rev-vdW-DF2//r²SCAN+rVV10 gives the reaction HfCl4 → HfCl3* + Cl* at a full inhibitor layer of (dimethylamino)trimethylsilane (bound by SiMe3(NMe2) → SiC5H14N* + ½ H2; 2.0 per nm²), less one molecule per cell, on uncovered t-W₂N(001), β-Mo₂N prototype (lateral cell area: 1.46 nm²) (remark: not checked against measurements; its electronic state is in doubt; the slab has a lower form) a saddle-point energy relative to the isolated reactants of -2.77 eV, a reaction barrier from the adsorbed state of 0.35 eV, an inhibitor-induced shift in transition-state energy (inhibited minus uninhibited surface, each at its best site) of 0.40 eV and a reaction energy to the adsorbed products, relative to the separated reactants of -2.84 eV.

transition-state theory on HSE06-D3(BJ)//r²SCAN+rVV10 predicts that the reaction MoCl5 → MoCl4* + Cl* at a full inhibitor layer of pinacolborane (bound by HBpin + H* → BC6H12O2* + H2; 2.7 per nm²), less one molecule per cell, on amorphous Al2O3 with 7.2 OH per nm² (1.11 nm² cell, gas at 10 Pa) (remark: not checked against measurements; from a constrained structure, not a true saddle; one patch of a glass that a learned potential made; the product can fall back, so it assumes a further step that takes 1 s; the slab has a lower form; with estimated vibrations) has a common logarithm of the net per-site reaction rate in s⁻¹ at 250 °C, competition from other reactions ignored of -7.3, a common logarithm of the net per-site reaction rate in s⁻¹ at 400 °C, competition from other reactions ignored of -8.8 and a common logarithm of the net per-site reaction rate in s⁻¹ at 550 °C, competition from other reactions ignored of -9.7.

rev-vdW-DF2//r²SCAN+rVV10 predicts that the reaction HfCp(NMe2)3 → Hf(C5H5)(NMe2)2* + NMe2* (HfCp(NMe2)3 = (cyclopentadienyl)tris(dimethylamido)hafnium) on Ru(0001) slab carrying a complete H adlayer in the fcc hollows (lateral cell area: 1.01 nm²) (remark: r2SCAN+rVV10 missed its lab check on barriers; a lower, reacted state exists; an approximate top, which may be no true saddle; crowded by its periodic images) has a reaction barrier from the adsorbed state of 1.53 eV.

transition-state theory on optB88-vdW//r²SCAN+rVV10 gives tricarbonyl(trimethylenemethane)ruthenium adsorbed on a full inhibitor layer of butyltrihydroxysilane (bound by Si(nBu)(OH)3 → SiC4H11O3* + ½ H2; 5.4 per nm²), less one molecule per cell, on bare Cu(111) slab (at a gas pressure of 10 Pa, in a 1.48 nm² simulation cell) (remark: not checked against measurements; the reference layer relaxed to a lower form; with estimated vibrations) a log10 of the fractional coverage of physisorbed or chemisorbed intact molecules in equilibrium with the gas at 250 °C, not counting reactions of -9.4.

optB88-vdW//r²SCAN+rVV10 predicts that the reaction O-[C6H11]* + MoCl5 → O-MoCl4* + [C6H11]Cl* at a full inhibitor layer of 3-hexyne (bound by hexyne + H* → C6H11*; 2.8 per nm²), less one molecule per cell, on wurtzite CoO(0001) with 5.7 bridging OH per nm² (a model of cobalt's native oxide) (1.40 nm² cell) (remark: not checked against measurements; an unconfirmed saddle; its electronic state is in doubt; this method nearly closes the oxide's gap) has a saddle-point energy relative to the isolated reactants of -0.54 eV and a reaction barrier from the adsorbed state of 2.27 eV.

r²SCAN+rVV10 predicts that the reaction Ru(PhEt)(Et-chd·H)* + H2 → Ru(Et-chd·H)(H2)* + PhEt (with further changes of bonds, with the co-reactant's H-H bond parted) on hydroxylated monoclinic ZrO2(-111), with 4.5 bridging OH per nm², carrying the product of O-H* + Ru(PhEt)(Et-chd) → O-Ru(PhEt)(Et-chd·H)* (lateral cell area: 1.33 nm²) (remark: other bonds change too) has a d_Ru-H (new bond, product state) of 1.57 angstrom.

transition-state theory on rev-vdW-DF2//r²SCAN+rVV10 predicts that the reaction C5H13O2Si* + H2 → C5H14O2Si + H* at a full inhibitor layer of trimethoxy(propyl)silane (bound by Si(nPr)(OMe)3 → SiC5H13O2* + CH2O* + ½ H2; 2.0 per nm²) on bare Mo(110) slab (at a gas pressure of 10 Pa, in a 1.54 nm² simulation cell) (remark: r2SCAN+rVV10 missed its lab check on layers' densities and losses; with estimated vibrations) has an EA (Arrhenius) for volatile product desorption at 250 °C of 1.45 eV and a lg(k_des/s⁻¹) for gaseous product desorption, T = 250 °C of 7.2.

optB88-vdW//r²SCAN+rVV10 predicts that the reaction Ru(dmbd)(CO)3 → Ru(dmbd)(CO)2* + CO (Ru(dmbd)(CO)3 = tricarbonyl(2,3-dimethylbutadiene)ruthenium) on HfO₂ (amorphous, 6.7 surface F per nm²) (lateral cell area: 1.19 nm²) (remark: not checked against measurements; one patch of a glass that a learned potential made; the slab has a lower form) has a reaction energy to the adsorbed products, relative to the separated reactants of -0.22 eV, a reaction energy from the separated reactants to the separated products of 0.33 eV and an energy cost of desorbing the volatile by-product of 0.54 eV.

transition-state theory on ωB97M-V//r²SCAN+rVV10 gives the reaction O-H* + Ir(MeCp)(chd) → O-Ir(chd)* + MeCpH (Ir(MeCp)(chd) = (1,3-cyclohexadiene)(methylcyclopentadienyl)iridium) at a full inhibitor layer of (dimethylamino)trimethylsilane (bound by SiMe3(NMe2) + H* → SiC3H9* + C2H7N; 2.8 per nm²), less one molecule per cell, on amorphous SiO₂ with 4.1 OH per 100 Å² of surface (at a gas pressure of 10 Pa, in a 1.45 nm² simulation cell) (remark: not checked against measurements; one patch of a glass that a learned potential made; the slab has a lower form; with estimated vibrations) an Arrhenius activation energy at 250 °C, relative to the adsorbed state of 2.16 eV, a lg(k/s⁻¹) for the reaction starting from the adsorbed state, 250 °C of -7.3, a log10 of the back-reaction rate constant in s⁻¹ at 250 °C of 6.9 and a log10 of the probability of reaction per gas-surface collision at 250 °C of -18.8.

transition-state theory on optB88-vdW//r²SCAN+rVV10 predicts that the reaction C4H10O3P* → C4H10O2P* + O* at a full inhibitor layer of butylphosphonic acid (bound by BuPO3H2 → PC4H10O3* + ½ H2; 5.4 per nm²) on bare Co(0001) slab (lateral cell area: 1.47 nm²) (remark: r2SCAN+rVV10 missed its lab check on layers' densities and losses; the products may lie far above their lowest places; with estimated vibrations) has a log10 of the back-reaction rate constant in s⁻¹ at 250 °C of 12.3.

optB88-vdW//r²SCAN+rVV10 predicts that the reaction HfCp(NMe2)3 → Hf(C5H5)(NMe2)2* + NMe2* (HfCp(NMe2)3 = (cyclopentadienyl)tris(dimethylamido)hafnium) on bare NiAl(110) (0.92 nm² cell) (remark: r2SCAN+rVV10 missed its lab check on barriers; crowded by its periodic images; the saddle may be that of another motion) has a reaction barrier from the adsorbed state of 0.60 eV and a saddle-point energy relative to the isolated reactants of -0.86 eV.

rev-vdW-DF2//r²SCAN+rVV10 gives the reaction Ru(tmm)(CO)3 → Ru(tmm)(CO)2* + CO* (Ru(tmm)(CO)3 = tricarbonyl(trimethylenemethane)ruthenium) at a full inhibitor layer of butanethiol (bound by BuSH → C4H9S* + H*; 2.5 per nm²) on clean TiC(100) surface (lateral cell area: 1.21 nm²) (remark: not checked against measurements) a reaction energy to the adsorbed products, relative to the separated reactants of -0.36 eV.

optB88-vdW//r²SCAN+rVV10 predicts that the reaction RuCp2 → Ru(C5H5)* + C5H5* (RuCp2 = bis(cyclopentadienyl)ruthenium) on W(110) with a (2×1) overlayer of 0.5 ML O in threefold hollow sites (lateral cell area: 1.13 nm²) (remark: not checked against measurements) has an annealed-surface reaction energy, separated reactants to adsorbed products of -0.44 eV.

RPBE//r²SCAN+rVV10 gives the reaction C5H13O2Si* + H2O → C5H14O2Si + OH* at a full inhibitor layer of trimethoxy(propyl)silane (bound by Si(nPr)(OMe)3 → SiC5H13O2* + CH3O*; 1.3 per nm²) on bare C54-TiSi2(001) (1.57 nm² cell) (remark: r2SCAN+rVV10 missed its lab check on layers' densities and losses; the slab has a lower form) a reaction barrier from the adsorbed state of 0.68 eV, a saddle-point energy relative to the isolated reactants of 0.12 eV, a reaction energy to the adsorbed products, relative to the separated reactants of -0.65 eV, a reaction energy from the separated reactants to the separated products of -0.98 eV and an energy cost of desorbing the volatile by-product of -0.33 eV.

rev-vdW-DF2//r²SCAN+rVV10 predicts that the reaction Ru(dmbd)(CO)3 → RuC9H10O3* (in which its C bonds to the surface's N; Ru(dmbd)(CO)3 = tricarbonyl(2,3-dimethylbutadiene)ruthenium) on bare cubic TaN(100), distorted (1.54 nm² cell) (remark: r2SCAN+rVV10 missed its lab check on barriers; a structure isn't fully relaxed; its electronic state is in doubt; the ideal slab's distortion is peculiar to this cell) has a saddle-point energy relative to the isolated reactants of -1.40 eV.

transition-state theory on HSE06-D3(BJ)//r²SCAN+rVV10 gives the reaction MoOCl3* + H2 → MoHOCl2* + HCl on amorphous Ta2O5 with 4.7 OH per nm², carrying the product of O-H* + MoOCl4 → O-MoOCl3* + HCl (1.27 nm² cell, gas at 10 Pa) (remark: not checked against measurements; one patch of a glass that a learned potential made; the precursor's own reaction is doubtful; the slab has a lower form) an EA (Arrhenius) for volatile product desorption at 250 °C of 0.38 eV and a lg(k_des/s⁻¹) for gaseous product desorption, T = 250 °C of 11.1.